DFT results

With PBE, we obtain for a (110) film of NaLiGaH2 (about 8 Å thick (on the ordered crystal's own axes), with Rb for the outermost Na) a thickness between the outermost atoms of 8.531 Å and a nearest-neighbour distance from a substitution site to the rest of the slab of 2.608 Å. With PBE, we obtain for a freestanding sheet of hexagonal HfSTe (#186) (3 layers thick) a density of states within about 0.2 eV of the Fermi energy of 0.301 states/eV per atom. Calculations on the (112̄0) facet of rhombohedral Cs₂TiCl₃Br₃ (#160) (film 7.4 angstroms in thickness) with PBEsol yield a VBM depth below vacuum of 6.49 eV. Calculations on tetragonal Zn₂CdHgSe₄ (#111) with PBE yield a calculated density of 5.891 g/cm^3, a mean nearest-neighbor separation of 2.549 Å, a lattice parameter along the a axis of 5.950 Å, a lattice constant c of 6.047 Å, a mean Zn–neighbor distance (4 nearest neighbors) of 2.505 Å and a mean Hg–neighbor distance (4 nearest neighbors) of 2.694 Å. With LAK, we obtain for a freestanding sheet of Al₆Te₃SeS₂ a calculated VBM–CBM gap of 1.91 eV. Calculations on cubic BaMg₂Tl (#225) with PET-OMat-S (machine-learned potential) yield a softest optical mode frequency at q = 0 (negative if unstable) of 62.24 1/cm. Calculations on monoclinic Bi₃SbTe₆ (#8) with PBE+D3(BJ) yield an average volume per atom of 32.9 Å³/atom. Calculations on cubic K₂WCl₆ (#225) with PBE yield a density of states within about 0.2 eV of the Fermi energy of 1.218 states/eV per atom.